DFT results

We ran r2SCAN on SrCaAu2 (Amm2) and found that its density of states at the Fermi level with spin-orbit coupling is 0.67 per eV per atom.

We ran r2SCAN on Mg8AuGa2 (C2/m) and found that its density of states at the Fermi level with spin-orbit coupling is 0.32 per eV per atom.

We ran r2SCAN on Sc10In3Sb3 (P-62m) and found that its density of states at the Fermi level with spin-orbit coupling is 0.51 per eV per atom.

When HfRuPtGa (I-4m2) is calculated with r2SCAN, the density of states at the Fermi level with spin-orbit coupling is 0.23 per eV per atom.

We ran r2SCAN on BaAu4In3 (P4/mmm) and found that its density of states at the Fermi level with spin-orbit coupling is 0.37 per eV per atom.

When NiCu2Au (P4/mmm) is calculated with r2SCAN, the density of states at the Fermi level with spin-orbit coupling is 0.36 per eV per atom.

We ran r2SCAN on Sc3Ir2Ga4 (C2/m) and found that its density of states at the Fermi level with spin-orbit coupling is 0.43 per eV per atom.

We ran r2SCAN on La10Sn4O3 (I4/mmm) and found that its density of states at the Fermi level with spin-orbit coupling is 0.87 per eV per atom.

When La4Sb2AsN2 (C2/m) is calculated with r2SCAN+rVV10, the density of states at the Fermi level with spin-orbit coupling is 0.32 per eV per atom.

When MgTaB4 (Immm) is calculated with r2SCAN, the density of states at the Fermi level with spin-orbit coupling is 0.17 per eV per atom and the cohesive energy including spin-orbit coupling is 6.17 eV per atom.

We ran r2SCAN on La2Rh4SnSb3 (P-4m2) and found that its density of states at the Fermi level with spin-orbit coupling is 0.53 per eV per atom.

When CaMg2Pt2 (I4/mmm) is calculated with r2SCAN, the density of states at the Fermi level with spin-orbit coupling is 0.36 per eV per atom and the cohesive energy including spin-orbit coupling is 3.97 eV per atom.

We ran r2SCAN on Sr3Ag2Au3 (Cmcm) and found that its density of states at the Fermi level with spin-orbit coupling is 0.29 per eV per atom.

When Au3InGe (P21/m) is calculated with r2SCAN, the density of states at the Fermi level with spin-orbit coupling is 0.36 per eV per atom.

When Au2Sb3 (R-3m) is calculated with r2SCAN+rVV10, the density of states at the Fermi level with spin-orbit coupling is 0.49 per eV per atom.

We ran r2SCAN on V5W2Ir (I4/mmm) and found that its density of states at the Fermi level with spin-orbit coupling is 0.42 per eV per atom and its cohesive energy including spin-orbit coupling is 5.88 eV per atom.